## Y₄AgZn intermetallic (P4/mmm)
DFT-LDA results
density of states within about 0.2 eV of the Fermi level: 1.366 states/eV per atom

## Ti₂V₂CN₃ (Pm)
GGA-PBEsol results
remark: without LO-TO splitting
highest zone-center phonon frequency: 741 cm⁻¹

## platinum pernitride (PtN₂) (Pa3̄)
MACE-MPA-0 (machine-learned potential) results
volume: 9.8 Å³ per atom

## strontium metaborate (SrB₂O₄) (Cccm)
SevenNet-l3i5 (machine-learned potential) results
shear modulus (Hill average): 51.29 GPa
Young's modulus (Hill average): 128.9 GPa
Poisson's ratio (Hill average): 0.257
longitudinal speed of sound in a polycrystal: 6.500 km/s
transverse speed of sound in a polycrystal: 3.719 km/s
elastic Debye temperature: 551.8 K